formula & space group & case & theory & remark & computed smallest direct gap [eV] \\
\hline
Pt2SSe3 & No. 6 & ultrathin sheet, 2 layers & HSE06+D3 & - & 1.480 \\
CdZnS2 & No. 31 & (110) surface, 3.4 Å film & N12-SX & - & 3.448 \\
NbO2 & P21/c & - & r²SCAN & - & 0.816 \\
Zr3TiSe8 & No. 166 & ultrathin sheet, 1 layer & HSE06+D3 & - & 0.809 \\
YbBr2 & No. 61 & - & HISS & - & 3.881 \\
IrPTe & Pca21 & (010) surface, 6.1 Å film & evGW0@r2SCAN & - & 1.796 \\
LiIO3 & P63 & (10-10) surface, 9.4 Å film & HSE06@PBE & - & 5.269 \\
WMoS3Te & No. 8 & ultrathin sheet, 1 layer & rev-vdW-DF2 & - & 1.407 \\
UBi2O6 & No. 164 & (11-20) surface, 7.7 Å film & HISS & - & 3.736 \\
Pb2CdS3 & No. 44 & - & HISS & - & 1.936 \\
BaSiF6 & No. 166 & (11-20) surface, 14.4 Å film & HSE06 & - & 9.252 \\
TiSn2S2Se4 & No. 12 & - & r2SCAN+SOC & doubtful: the gap is so narrow that the bands may be crossed or inverted & 0.465 \\
Ba2SeH2 & No. 164 & (10-11) surface, 10.4 Å film & r²SCAN & - & 2.610 \\
Cs2GeCl5Br & I4mm & (100) surface, 14.7 Å film & HISS & - & 3.825 \\
BaAgI3 & C2/m & (001) surface, 20.3 Å film & HSE06 & - & 3.707 \\
RbCaCl3 & No. 127 & (100) surface, 11.0 Å film & LAK & - & 5.402 \\